Calculated properties

Formula  Symmetry  Case  Method  Remark  Result
pristine W(110)  -  reaction Hf(OtBu)4 → C16H35HfO4* + H* (by C-H scission; Hf(OtBu)4 = tetrakis(tert-butoxo)hafnium) at a full inhibitor layer of butanal (bound by butanal → C4H7O* + ½ H2; 4.0 per nm²), 1.48 nm² cell  rev-vdW-DF2//r²SCAN+rVV10  not checked against measurements  transition-state energy (relative to the separated reactants) 2.09 eV; activation barrier (from the adsorbed state) 2.69 eV; shift of the transition-state energy by the inhibitor (inhibited less uninhibited surface, each at its best site) 4.31 eV; reaction energy (from the separated reactants to the adsorbed products) 1.35 eV
surface reaction N2H4* → NH2NH* + H* over Rh(111) in the presence of 1.9 adsorbed acac groups per nm²  -  1.57 nm² cell, acac: acetylacetonate  r²SCAN+rVV10//rev-vdW-DF2  the same calculation in rev-vdW-DF2 missed its lab check on clean surfaces' barriers; the barrier may be too high, as the path starts above the reactants' lowest state; the slab's lower magnetic state isn't used; the clean surface's cell may differ in width  energy of the transition state less that on the clean surface, both relative to the gas -0.01 eV
a-SiO2 in the dried state (surface concentration of free OH: 1.4/nm²) with Si sites that are strained and exposed  -  reaction O-H* + AsH3 → O-AsH2* + H2, 1.45 nm² cell  rev-vdW-DF2//r²SCAN+rVV10  not checked against measurements; one patch of a glass that a learned potential made; the slab has a lower form  reaction energy (from the separated reactants to the adsorbed products) 0.14 eV; reaction energy (from the separated reactants to the separated products) 0.18 eV; desorption energy of the gaseous product 0.03 eV
t-HfO2 (001) slab in vacuum (P42/nmc, 6 cation layers)  -  indexed on a 3.6 × 3.6 × 5.2 Å cell, with 2 HCl taken up on each face per 25 Å² cell  PBEsol on r²SCAN+rVV10 geometries  not checked against measurements  surface energy (mean of both faces, relative to the crystal and free HCl at 0 K) -0.18 J/m2; energy relative to the bulk monoclinic (P21/c) phase and free HCl at 0 K 88.3 meV per cation; energy of the crystal that it was cut from relative to the bulk monoclinic (P21/c) phase 134.8 meV per cation; energy change from the bare film (per HCl taken up, negative if favorable) -1.285 eV
the reaction WO(OH)* + H* → WO* + H2O* on Si-terminated tetragonal WSi2(112)  -  -  rev-vdW-DF2  this method missed its lab check; the saddle is only one stage's, and another may be higher; DFT didn't follow the whole path  activation barrier from the separately adsorbed reactants 1.77 eV
bare RuAl(110)  -  C atom (in C2H5O; bonded to 2 H, O and C) of reacted Si(OEt)4 (split into C6H15O3Si (on Al and Ru) and C2H5O (on Al and Ru)), coverage 1.00 per nm²  r²SCAN+rVV10  other products may be lower  shortest bond length C-H 1.09 Å; longest bond length C-H 1.13 Å; bond length C-O 1.43 Å; bond length C-C 1.51 Å; height above the adsorbate-free surface's top heavy atom 2.5 Å
gaseous CF3I⁻  -  doublet, anion of: trifluoroiodomethane  ωB97X-D3(BJ)  -  Hirshfeld charge on the C atom 0.06 e; Hirshfeld charge on each F atom -0.14 e; Hirshfeld charge on the I atom -0.62 e; Hirshfeld spin population on the C atom 0.47; Hirshfeld spin population on each F atom 0.05; Hirshfeld spin population on the I atom 0.37
the gas-phase dissociative ionization e⁻ + Me2C=CH2 → CH3CCH2⁺ + CH3 + 2 e⁻  -  parent molecule: isobutene  B2GP-PLYP-D3(BJ)//ωB97X-D3(BJ)  this method's mean absolute error is over its lab check's limit  thermochemical threshold energy at 0 K 11.60 eV
a 6-atom Pd cluster on Co(0001)  -  lowest flat-lying form  RPBE  -  shortest Pd-Pd distance within the cluster 2.80 Å; shortest distance to a surface Co atom 2.51 Å; net Bader charge on the cluster -1.22 e; net Hirshfeld spin moment on the cluster 1.8 μB; adhesion energy against the free cluster frozen in this shape (positive if bound) 11.73 eV
gas-phase reaction [In(SH)3]2 → 2 In(SH)3  -  -  a collision-limit estimate on r²SCAN-D4//PBE0-D3(BJ)  not checked against measurements  log10 of an upper bound on the high-pressure rate constant in s⁻¹ (200 °C) 5.6; log10 of an upper bound on the high-pressure rate constant in s⁻¹ (300 °C) 7.9; log10 of an upper bound on the high-pressure rate constant in s⁻¹ (400 °C) 9.5
InGaZnO4 in the amorphous state  -  Ga atom (bonded to 5 O; 3.43 Å from the defect) at interstitial H (charge -1; as H on metal; nearest metals Zn at 1.7 Å, In at 1.8 Å, Ga at 2.9 Å, Zn at 3.0 Å and In at 3.2 Å)  LAK on r²SCAN geometries  such values missed their lab check; a learned potential made the glass; usually not the lowest form at this charge; includes a lasting rearrangement of the glass  quadrupole coupling C_Q of ⁷¹Ga 23.0 MHz
elementary step *CHNH2 → *CHNH + *H on tetragonal-phase MoSi2(110) with mixed Mo/Si termination  -  -  RPBE//rev-vdW-DF2  not checked against measurements  reaction energy (each species adsorbed separately) -0.47 eV
the gas-phase dissociative electron attachment e⁻ + AlMeBr2 → AlMeBr⁻ + Br  -  -  r²SCAN-D4//ωB97X-D3(BJ)  not checked against measurements  thermochemical threshold energy at 0 K 2.90 eV
excess hydrogen atom in a-Ni50Zr50  -  in one cell, at the most stable site, with nearby atoms Zr 2.05, Zr 2.08, Zr 2.10, Zr 2.19 Å away, without zero-point energy  PBEsol on rescaled r²SCAN geometries  the same calculation in r2SCAN missed its lab check on diffusion barriers; a learned potential made the glass  solution energy at the most stable site (per atom, from H2 gas) -0.97 eV
gas-phase DEA reaction IrO2Cl + e⁻ → IrOCl⁻ + O  -  -  B2GP-PLYP-D3(BJ)//ωB97X-D3(BJ)  not checked against measurements; a ground state's spin is unsure; spin-contaminated  thermochemical threshold energy at 0 K 2.64 eV
the reaction Al(acac)Cl* → Al(acac)* + Cl* on Al/Sc-terminated Al3Sc(111)  -  acac: acetylacetonate  optB88-vdW//rev-vdW-DF2  the same calculation in rev-vdW-DF2 missed its lab check; an earlier saddle may be higher  activation barrier from the adsorbed reactant 0.35 eV
Ga2O3 in the amorphous state  -  Ga atom (bonded to 4 O; to 5 O without the defect; 3.52 Å from the defect) at an O vacancy holding one H (charge -1; as H on metal; the missing O was bonded to 3 Ga; nearest metals Ga at 1.5 Å, Ga at 1.7 Å, Ga at 2.2 Å, Ga at 2.9 Å and Ga at 3.4 Å)  DFT-r2SCAN  such values missed their lab check; a learned potential made the glass; metals trap two of the electrons, and in HSE06 such forms are almost never as stable as charge +1; includes a lasting rearrangement of the glass  quadrupole coupling C_Q of ⁷¹Ga 17.7 MHz; field-gradient asymmetry η 0.70
cubic Y2O3  Ia-3  vacancy of O, charge 0, atom: O with 4 Y at 2.25 to 2.34 Å, 4.6 Å from the defect  r²SCAN ΔSCF  such values missed their lab check  core-level O 1s binding-energy shift (relative to the perfect crystal) 0.03 eV; initial-state part of the O 1s shift (relative to the perfect crystal) 0.09 eV; final-state (screening) part of the O 1s shift (relative to the perfect crystal) -0.06 eV
one zinc atom on an unsupported 1H-WSe2 monolayer with two neighbouring columns of selenium removed  -  -  HSE06+rVV10 on r²SCAN+rVV10 geometries  not checked against measurements  barrier to pass through the sheet from where it lands 1.00 eV
diamond (C)  -  substitutional Mg, charge -2, no free-carrier scattering, 1e20 defects/cm³  HSE06 (partly with r²SCAN force constants) + T-matrix and Boltzmann transport  the same calculation in r2SCAN missed its lab check on dopants that give free carriers; from a small supercell, whose images affect the defect strongly  mean phonon-defect scattering rate from the force-constant change alone (4 THz) 0.44 ns⁻¹; mean phonon-defect scattering rate from the force-constant change alone (6 THz) 2.6 ns⁻¹; mean phonon-defect scattering rate from the force-constant change alone (8 THz) 11 ns⁻¹; mean phonon-defect scattering rate from the force-constant change alone (12 THz) 340 ns⁻¹; mean phonon-defect scattering rate from the force-constant change alone (16 THz) 180 ns⁻¹; mean phonon-defect scattering rate from the force-constant change alone (24 THz) 120 ns⁻¹
clean AlN(10-10) slab  -  Zr atom (bonded to 4 Cl, and to 2 N of the surface) of intact adsorbed ZrCl4, coverage 1.08 per nm²  HSE06 ΔSCF on r²SCAN+rVV10 geometries  not checked against measurements; less sure, as electrons probably drifted into a level that the hole pulls down; less sure for a transition metal in a compound  core-level Zr 3d5/2 binding-energy shift (relative to Zr bonded to 4 Cl in gaseous ZrCl4) -2.07 eV
bare Ir(111) surface  -  S atom (bonded to 3 Ir of the surface) of reacted COS (split into CO (on Ir) and S (on Ir)), coverage 0.98 per nm²  PBEsol ΔSCF on r²SCAN+rVV10 geometries  its lab check passed, but had no case like this; other products may be lower  core-level S 2p3/2 binding energy (from the Fermi level, calibrated to one measured line) 162.17 eV
pristine Mo(110)  -  dicarbonyl(methylcyclopentadienyl)(nitrosyl)molybdenum adsorbed on a full inhibitor layer of acetylacetone (enol) (bound by Hacac → C5H7O2* + ½ H2; 3.3 per nm²), less one molecule per cell,, 1.54 nm² cell  optB88-vdW//r²SCAN+rVV10  not checked against measurements  molecular adsorption energy (negative if bound) -0.96 eV
2-atom manganese nucleus on the surface of monolayer WSe2  -  unreacted with the surface  rev-vdW-DF2  the same calculation in r2SCAN+rVV10 missed its lab check; the heaped form may be barely stable, or a saddle  energy of the heaped or upright form less the flat-lying form 0.41 eV